Simulation summary

Crystal; Space group; Method; Result
Ag2ScCl7; P-1, No. 2; a learned potential, harmonic, on a structure that the potential relaxed and DFT didn't; "MLIP-predicted lowest ω_opt(Γ) (< 0 if imaginary) 10 cm-1; MLIP highest zone-center phonon frequency without the non-analytical correction 408 cm-1; phonon ω_min over cell-doubling q (ML potential, < 0 if imaginary) 4 cm-1; wavenumber of the largest imaginary mode from a machine-learned force field (written as negative, 0 if absent) 0 cm-1; upper limit of the phonon spectrum predicted by an ML potential 410 cm-1; average phonon frequency from a machine-learning interatomic potential 170 cm-1"
CoGe7; P-3m1, No. 164; PET-MAD, harmonic, on a structure that the potential relaxed and DFT didn't; "MLIP-predicted lowest ω_opt(Γ) (< 0 if imaginary) 6 cm-1; MLIP highest zone-center phonon frequency without the non-analytical correction 291 cm-1; phonon ω_min over cell-doubling q (ML potential, < 0 if imaginary) 3 cm-1; wavenumber of the largest imaginary mode from a machine-learned force field (written as negative, 0 if absent) 0 cm-1; upper limit of the phonon spectrum predicted by an ML potential 291 cm-1; average phonon frequency from a machine-learning interatomic potential 176 cm-1"
In2SiO3; Pnma, No. 62; PET-MAD, harmonic, on a structure that the potential relaxed and DFT didn't; "MLIP-predicted lowest ω_opt(Γ) (< 0 if imaginary) 3 cm-1; MLIP highest zone-center phonon frequency without the non-analytical correction 1057 cm-1; phonon ω_min over cell-doubling q (ML potential, < 0 if imaginary) -8 cm-1; upper limit of the phonon spectrum predicted by an ML potential 1066 cm-1"
BaCuFeO3; P4/nmm, No. 129; PET-OMat, harmonic, on a structure that the potential relaxed and DFT didn't; "MLIP-predicted lowest ω_opt(Γ) (< 0 if imaginary) 58 cm-1; MLIP highest zone-center phonon frequency without the non-analytical correction 629 cm-1; phonon ω_min over cell-doubling q (ML potential, < 0 if imaginary) 34 cm-1; wavenumber of the largest imaginary mode from a machine-learned force field (written as negative, 0 if absent) 0 cm-1; upper limit of the phonon spectrum predicted by an ML potential 640 cm-1; average phonon frequency from a machine-learning interatomic potential 267 cm-1"